Q: What does DFT-PBEsol give for the (110) surface of RhCu₂Al₃ (P4/mmm) (10.7 Å thin film)?
A: The work function is 4.73 eV.

Task: estimate the MS-PBEl result for the (001) surface of Zr₄Ag (I4/mmm) (10.6 Å thin film).
Answer: work function 3.85 eV

Q: What does DFT-PBEsol give for a (0001) thin film of EuHg₃ (thickness ≈ 8 Å, La substituted for the outermost Eu)?
A: The work function is 3.76 eV.

Q: What does SG4 give for a (100) thin film of Sc₅SiSe₄ (~9 Å slab cut parallel to the {310} planes of the cubic parent structure)?
A: The work function is 3.08 eV.

Task: estimate the DFT (LDA) result for the (100) surface of Ti4Co (I4/m) (10.5 Å film).
Answer: work function 3.63 eV

Q: What does r2SCAN+SOC give for the (112̄0) surface of Hf₄C₃ (R3̄m) (4.9 Å thin film)?
A: The work function is 3.38 eV.

Q: What does DFT-PBEsol give for a (010) film of MoPt5 (about 12 Å thick, with Ni for the outermost Pt)?
A: The work function is 4.64 eV.

Task: estimate the SCAN+rVV10 result for the (110) surface of WP2 (C2/m) (8.7 Å film).
Answer: work function 5.02 eV

Task: estimate the SOGGA result for the (010) surface of Hf₄Zr₂CN₅ (C2/m) (4.8 Å thin film).
Answer: work function 3.36 eV

Q: What does HISS give for a (101) thin film of MoCr₈ (approximately 8 Å thick, {310} in cubic notation, with tungsten replacing the outermost chromium)?
A: The work function is 4.22 eV.

Task: estimate the r2SCAN+SOC result for the (100) surface of SrLaSi4 (I-4m2) (8.7 Å film).
Answer: work function 3.31 eV

Task: estimate the r2SCAN+SOC result for the (110) surface of Ta3Ru (Fm-3m) (4.5 Å film).
Answer: work function 4.45 eV

Task: estimate the r2SCAN+SOC result for the (110) surface of YZr₄Ru₅ (P4/mmm) (6.9 Å thin film).
Answer: work function 4.24 eV

Q: What does DFT (r2SCAN) give for the (010) surface of MgPd₆Ag₅ (Cmmm) (18.0 Å thin film)?
A: The work function is 4.72 eV.

Q: What does r2SCAN+D3(BJ)-ATM give for the (11-20) surface of Mg2Ag3In (P-3m1) (9.4 Å film)?
A: The work function is 4.12 eV.

Task: estimate the hybrid DFT (HSE06) result for a (100) thin film of ZrPd₂Zn₂ (~11 Å thick, indexed on the ordered crystal's axes, outermost Pd replaced by Ni).
Answer: work function 4.29 eV